Computed values

## monoclinic Bi4Se7S [Cm, No. 8], -2.4% axial strain in the [010] direction
r2SCAN+D3(BJ) results
volume: 27.1 Å³ per atom